First-principles data

## SnIrO4 [I41md]
DFT-PBEsol results
E_f: -1.26 eV per atom

## wulfenite (PbMoO4)
DFT-PBE results
remark: doubtful: it includes the strain energy of another functional's geometry
E_f: -1.83 eV per atom
lab value: formation enthalpy -1051.9 kJ/mol (wulfenite, 298.15 K)